compound  space group  case  functional  result
Ga2TeS  P63mc, #186  at 3 gigapascals  HSE06+D3  lowest zone-centre optic mode frequency (negative when imaginary) 22.32 cm⁻¹
PbSc2RuO6  R3, #146  (0001) biaxial strain, ε = +2%  r2SCAN+rVV10  highest spin magnetic moment among all atomic sites 1.286 μB; E(ε) − E(0) 7.927 meV atom⁻¹; average in-plane stress (σxx + σyy)/2 (tensile > 0) 5.148 GPa
LaSeS  Cm, #8  -  PBEsol  B0 50 GPa
Cu2ZnGeS2Se2  Fmm2, #42  -  r2SCAN  lowest zone-centre optic mode frequency (negative when imaginary) 70.00 cm⁻¹
InGaAl2O6  R3m, #160  -  PBEsol  lowest zone-centre optic mode frequency (negative when imaginary) 95.81 cm⁻¹; average high-frequency dielectric constant 3.956; n_avg (long-wavelength limit, mean over directions) 1.989; optical birefringence (extraordinary minus ordinary) -0.029
M'-LuTaO4  P2/c, #13  -  DD-RSH-CAM  calculated band gap 7.09 eV
Ba4SrTe5  R-3m, #166  +1.2% [0001] uniaxial strain  rev-vdW-DF2  E(ε) − E(0) 0.675 meV atom⁻¹; uniaxial stress σ (positive in tension) 0.433 GPa
GaNbO4  I-4m2  -  PBEsol  lowest zone-centre optic mode frequency (negative when imaginary) 127.9 cm⁻¹; average lattice thermal conductivity at 300 K 6.575 W/(m K); κ_lat ⊥ c at 300 K 8.508 W/(m K); lattice thermal conductivity κL along c at 300 K 2.710 W/(m K); orientation-averaged phonon thermal conductivity at 300 K for isotopically pure material 6.583 W/(m K); average high-frequency dielectric constant 5.431
CaAg2Ga3  P6/mmm, #191  -  BEEF-vdW  density of states N(E) averaged over approximately EF ± 0.2 eV 0.310 states/eV per atom
TaW2Mo3  P4/mmm, #123  -  r2SCAN  lattice constant a 3.175 Å; c 9.553 Å; density 14.42 g/cc; mean NN distance 2.741 Å
La4Au3Li  P4/mmm  -  PBEsol+SOC  density of states N(E) averaged over approximately EF ± 0.2 eV 0.948 states/eV per atom
ZrSn2S3Se3  P3m1  +1% biaxial strain in the (0001) plane, other dimensions held  r2SCAN+D3(BJ)  E(ε) − E(0) 2.345 meV atom⁻¹; average in-plane stress (σxx + σyy)/2 (tensile > 0) 1.497 GPa